B3LYP-D4/C-PCM with no outer waters gives aqueous [Ce(OH)3(H2O)3] (distorted octahedral, doublet) a shortest Ce–OH bond length of 2.248 angstrom, a largest Ce–O(hydroxido) bond distance of 2.297 angstrom, a minimum Ce–O(H2O) bond distance of 2.680 angstrom and a largest Ce–O<sub>w</sub> bond distance of 2.700 angstrom.